DFT results

SrGa4O7 (C2/c), Zn-for-Ga substitution (site 1 of 2), 1 out of 8 by HSE → theoretical widest band gap in the vicinity of the Fermi level 2.699 eV, theoretical energy separation between the highest filled and lowest empty states 0.690 eV, net μ_spin per cell 1 μ_B, largest local spin magnetic moment μ_spin 0.650 μ_B
SnSi2N4 (Cc) by GW (G₀W₀@r2SCAN) → theoretical widest band gap in the vicinity of the Fermi level 3.851 eV, theoretical energy separation between the highest filled and lowest empty states 3.851 eV